Computed values

With DD-RSH-CAM, we obtain for interstitial Mo in alpha-AlF3 [R-3c] a r_min(Mo–F), charge state q = -1 of 2.06 angstrom and a r_min(Mo–F), charge state q = -3 of 2.09 angstrom.